Simulation summary

At the GGA-PBE level, Ga2Al2P3As (010) in Cm, monoclinic (7.8 Å slab) shows an ionisation energy of 5.59 eV. At the GGA-PBEsol level, tantalum niobium nitride (TaNbN) in Cm, monoclinic shows an a-axis lattice constant of 5.263 Å, a b-axis length of 9.116 Å, a c of 4.932 Å and a cell angle beta (conventional cell) of 90.01 °. At the AM05 level, a neutral Pd-on-Se antisite in PdSbSe in P213 (24-atom cell, from the pure elements) (remark: doubtful: it includes the strain energy of another functional's geometry) shows an E_form of 1.37 eV. At the RPBE level, the (001) surface plane of nickel silicide (NiSi) in Pmmn, orthorhombic (18.7 Å slab) shows a workfunction of 4.53 eV. In the lab, NiSi (Pnma) shows a work function of 4.82 eV. At the GGA-PBE level, the (010) surface plane of indium gallium aluminum phosphide (InGaAlP3) in Cm, monoclinic (8.0 Å slab) shows a ⟨d_NN⟩ of 2.389 Å, a distance between the top and bottom atomic planes of the slab of 6.532 Å and a shortest interatomic distance d_min of 2.339 Å. At the GGA-PBEsol level, ordered Sn0.75Ge0.25Te in Pm-3m, cubic shows a cell volume per atom of 29.8 Å³/atom. At the GGA-PBEsol level, sodium barium palladium hydride (NaBaPdH3) in P63/mmc, hexagonal shows a ΔE_f of -0.54 eV atom⁻¹. According to r²SCAN, the (110) surface plane of strontium tin bismuth phosphide (Sr2SnBiP2) in P4mm, tetragonal (12.6 Å slab) has an average DOS within approximately ±0.2 eV of the Fermi level of 0.282 states/eV per atom.